Simulation summary

When BaAgCuSe$_2$ [Cmme] is calculated with DFT (LDA) (remark: doubtful: it includes the strain energy of another functional's geometry), the formation energy is -0.81 eV/atom. When Ag$_3$AuZn [C2/c] is calculated with DFT (r2SCAN), the formation energy is -0.06 eV/atom. When CaLa$_3$Pt$_2$Si$_2$ [P1] is calculated with r2SCAN+rVV10 (remark: doubtful: it includes the strain energy of another functional's geometry), the formation energy is -0.95 eV/atom. We ran DFT (r2SCAN) on SrLa3Te4 [Cmmm] and found that its formation energy is -1.87 eV/atom. We ran r2SCAN+rVV10 on AgAlO$_2$ [I-42d] and found that its formation energy is -2.17 eV/atom. When FeSe$_4$ [C2/m] is calculated with PET-OMat-S (machine-learned potential), the formation energy is -0.12 eV/atom. We ran DFT (r2SCAN) on ordered Ta$_{0.5}$Nb$_{0.5}$MnCr [Imm2] (remark: doubtful) and found that its formation energy is 0.05 eV/atom. When Au$_3$In$_2$ [R-3m] is calculated with DFT (r2SCAN), the formation energy is -0.16 eV/atom.